{"compound": "IrNi6AgAl8", "space_group": "Cmmm", "method": "DFT-PBEsol", "volumetric mass density [g cm⁻³]": 7.247, "mean nearest-neighbor separation [Å]": 2.498, "a-axis lattice constant [Å]": 5.807, "cell length b [Å]": 23.81, "c-axis lattice parameter [Å]": 2.877, "mean bond length between the Ir site and its 12 nearest neighbours [Å]": 2.713}
{"compound": "Pb4H8N2S2", "space_group": "C2/c, No. 15", "method": "r2SCAN+rVV10", "volumetric mass density [g cm⁻³]": 5.980, "mean nearest-neighbor separation [Å]": 1.556, "a-axis lattice constant [Å]": 13.24, "cell length b [Å]": 5.804, "c-axis lattice parameter [Å]": 13.44, "lattice parameter β (conventional cell) [deg]": 92.30}
{"compound": "L12 TiPt3", "system": "-1% [001] uniaxial strain", "method": "DFT (r2SCAN)", "volumetric mass density [g cm⁻³]": 17.49, "mean nearest-neighbor separation [Å]": 2.764, "shortest bond length from Ti to its first coordination sphere [Å]": 2.764, "longest Ti bond length in the first coordination shell [Å]": 2.783, "mean lateral strain ε_lat [%]": 0.364}
{"compound": "ScPtCoCu", "space_group": "Pmmm", "method": "DFT-PBEsol", "volumetric mass density [g cm⁻³]": 11.04, "mean nearest-neighbor separation [Å]": 2.644, "a-axis lattice constant [Å]": 3.705, "cell length b [Å]": 3.774, "c-axis lattice parameter [Å]": 3.899, "mean bond length between the Co site and its 12 nearest neighbours [Å]": 2.682}
{"compound": "HfTa2C", "space_group": "Cmmm, No. 65", "method": "DFT (r2SCAN)", "volumetric mass density [g cm⁻³]": 14.31, "mean nearest-neighbor separation [Å]": 2.204, "a-axis lattice constant [Å]": 4.790, "cell length b [Å]": 8.674, "c-axis lattice parameter [Å]": 3.086, "mean bond length between the Hf site and its 2 nearest neighbours [Å]": 2.395}
{"compound": "VSnO4", "space_group": "Pmn21, No. 31", "method": "DFT-PBEsol", "volumetric mass density [g cm⁻³]": 5.335, "mean nearest-neighbor separation [Å]": 1.929, "a-axis lattice constant [Å]": 3.048, "cell length b [Å]": 9.690, "c-axis lattice parameter [Å]": 4.925, "mean bond length between the Sn site and its 6 nearest neighbours [Å]": 2.064}
{"compound": "Ba3Gd2Se6", "space_group": "I4/mmm", "method": "DFT-PBEsol", "volumetric mass density [g cm⁻³]": 5.427, "mean nearest-neighbor separation [Å]": 2.829, "a-axis lattice constant [Å]": 5.361, "c-axis lattice parameter [Å]": 25.55, "mean bond length between the Gd site and its 5 nearest neighbours [Å]": 2.722}
{"compound": "Hf4CrCN4", "space_group": "I4mm", "method": "DFT-PBEsol", "volumetric mass density [g cm⁻³]": 12.45, "mean nearest-neighbor separation [Å]": 2.158, "a-axis lattice constant [Å]": 3.166, "c-axis lattice parameter [Å]": 22.21, "mean bond length between the Hf site and its 6 nearest neighbours [Å]": 2.241}
{"compound": "AlGaB4", "space_group": "Fddd, No. 70", "method": "DFT (r2SCAN)", "volumetric mass density [g cm⁻³]": 4.340, "mean nearest-neighbor separation [Å]": 1.963, "a-axis lattice constant [Å]": 6.062, "cell length b [Å]": 10.50, "c-axis lattice parameter [Å]": 13.47}
{"compound": "Ta6CrOsRu4", "space_group": "Immm, No. 71", "method": "DFT-PBEsol", "volumetric mass density [g cm⁻³]": 15.66, "mean nearest-neighbor separation [Å]": 2.675, "a-axis lattice constant [Å]": 4.363, "cell length b [Å]": 6.395, "c-axis lattice parameter [Å]": 13.17, "mean bond length between the Ta site and its 14 nearest neighbours [Å]": 2.890}
{"compound": "PtHg4Cu3", "space_group": "Pmmm", "method": "DFT (r2SCAN)", "volumetric mass density [g cm⁻³]": 14.84, "mean nearest-neighbor separation [Å]": 2.773, "a-axis lattice constant [Å]": 3.538, "cell length b [Å]": 4.321, "c-axis lattice parameter [Å]": 8.693, "mean bond length between the Hg site and its 12 nearest neighbours [Å]": 2.887}
{"compound": "As2SbTe3", "space_group": "P-3m1, No. 164", "method": "r2SCAN+rVV10", "volumetric mass density [g cm⁻³]": 6.330, "mean nearest-neighbor separation [Å]": 2.875, "a-axis lattice constant [Å]": 4.120, "c-axis lattice parameter [Å]": 23.35, "mean bond length between the As site and its 6 nearest neighbours [Å]": 2.919}